First-principles data

rev-vdW-DF2 run on atomic O on the Ir(111) surface, 1.7 O atoms/nm², most stable site finished: h_O above the clean-surface top atomic plane = 1.32 Å, nearest-neighbor O–Ir distance = 2.06 Å, Bader effective charge of O = -0.73 e
rev-vdW-DF2 run on O in place of one Ru atom 0.7 Å below the Ru(10-10) surface, O relaxes off the site (remark: metastable, as the impurity lies lower away from the site) finished: h_O above the clean-surface top atomic plane = 0.68 Å, shift of O from its lattice site = 1.96 Å, nearest-neighbor O–Ru distance = 1.97 Å, Bader effective charge of O = -0.87 e, largest shift in a host atom's position = 0.20 Å
rev-vdW-DF2 run on O in place of one Si atom 3.0 Å below the Co/Si-terminated CoSi(100) surface, O relaxes off the site finished: h_O above the clean-surface top atomic plane = -1.90 Å, shift of O from its lattice site = 1.43 Å, nearest-neighbor O–Si distance = 1.76 Å, nearest-neighbor O–Co distance = 1.86 Å, Bader effective charge of O = -1.24 e, largest shift in a host atom's position = 0.34 Å
rev-vdW-DF2 run on the transition state for diffusion of O into the Si-terminated MnP-type RhSi(011) surface, axes b < a < c, 1.3 O atoms/nm², between its most stable site on the surface and that up to 2.15 Å deep finished: h_O above the clean-surface top atomic plane = -1.07 Å, nearest-neighbor O–Si distance = 1.70 Å, nearest-neighbor O–Rh distance = 2.05 Å, Bader effective charge of O = -1.54 e
rev-vdW-DF2 run on atomic oxygen on Cu(111), the most weakly bound atom of an adsorbed layer of 5.9 O atoms/nm² (3 per cell), with the others left on the surface, most stable site finished: h_O above the clean-surface top atomic plane = 1.29 Å, nearest-neighbor O–Cu distance = 1.82 Å, shortest distance from this oxygen atom to another oxygen atom of the layer = 3.61 Å, Bader effective charge of O = -0.92 e
rev-vdW-DF2 run on O in place of one Ru atom in the top plane of the Al/Ru-terminated RuAl(110) surface, O relaxes off the site (remark: metastable, as the impurity lies lower away from the site) finished: h_O above the clean-surface top atomic plane = 0.58 Å, shift of O from its lattice site = 1.54 Å, nearest-neighbor O–Al distance = 1.87 Å, nearest-neighbor O–Ru distance = 2.10 Å, Bader effective charge of O = -1.47 e, largest shift in a host atom's position = 0.46 Å
rev-vdW-DF2 run on saddle point for O migration into the Pd(100) surface, 1.6 O atoms/nm², between its most stable site up to 2.15 Å deep and that 2.15 to 4.3 Å deep finished: h_O above the clean-surface top atomic plane = -2.36 Å, nearest-neighbor O–Pd distance = 1.94 Å, Bader effective charge of O = -0.72 e
rev-vdW-DF2 run on substitutional O at the Zr site 4.3 Å below the Si-terminated ZrSi2(021) surface, axes c < a < b, O relaxes off the site finished: h_O above the clean-surface top atomic plane = -2.92 Å, shift of O from its lattice site = 1.91 Å, nearest-neighbor O–Si distance = 1.74 Å, nearest-neighbor O–Zr distance = 2.16 Å, Bader effective charge of O = -1.59 e, largest shift in a host atom's position = 0.37 Å
rev-vdW-DF2 run on interstitial O in the subsurface of Ni/Si-terminated NiSi(111), axes b < a < c, the most weakly bound atom of an adsorbed layer of 10.4 O atoms/nm² (8 per cell), with the others left on the surface, most stable site up to 2.15 Å deep (remark: the layer reconstructs the surface, and other reconstructions may be lower; metastable, as a structure with another adatom moved lies lower) finished: h_O above the clean-surface top atomic plane = -0.68 Å, nearest-neighbor O–Si distance = 1.62 Å, nearest-neighbor O–Ni distance = 1.97 Å, shortest distance from this oxygen atom to another oxygen atom of the layer = 2.61 Å, Bader effective charge of O = -1.38 e
rev-vdW-DF2 run on O_Mo in MoSi2(112) (tetragonal, Si-terminated, site depth 5.0 Å), O relaxes off the site finished: h_O above the clean-surface top atomic plane = -5.68 Å, shift of O from its lattice site = 1.20 Å, nearest-neighbor O–Si distance = 1.70 Å, Bader effective charge of O = -1.62 e, largest shift in a host atom's position = 0.25 Å
rev-vdW-DF2 run on Si-terminated tetragonal WSi2(112) surface with one Si atom at 2.5 Å depth replaced by O (remark: metastable, as a structure with a displaced host atom lies over 1 eV lower) finished: h_O above the clean-surface top atomic plane = -2.96 Å, shift of O from its lattice site = 0.46 Å, nearest-neighbor O–W distance = 2.07 Å, nearest-neighbor O–Si distance = 2.40 Å, Bader effective charge of O = -1.04 e, largest shift in a host atom's position = 0.43 Å
rev-vdW-DF2 run on subsurface interstitial O under the Al/Sc-terminated Al3Sc(111) surface, the most weakly bound atom of an adsorbed layer of 10.3 O atoms/nm² (9 per cell), with the others left on the surface, most stable site up to 2.15 Å deep (remark: the layer reconstructs the surface, and other reconstructions may be lower) finished: h_O above the clean-surface top atomic plane = -0.43 Å, nearest-neighbor O–Al distance = 1.82 Å, nearest-neighbor O–Sc distance = 2.21 Å, shortest distance from this oxygen atom to another oxygen atom of the layer = 2.58 Å, Bader effective charge of O = -1.72 e